Simulation summary

A calcium–hydrogen defect pair (Ca_Hf–H_i) in monoclinic hafnia (charge 0, spin 1/2, about C1 symmetry, nucleus: Hf with 7 O at 2.05 to 2.28 Å, 2.12 Å from the atom with the most spin) was studied in r2SCAN on HSE06 geometries (remark: this charge is never the stable one), where its spin-up minus spin-down electron count in the atom's Voronoi cell equals -0.008 electrons.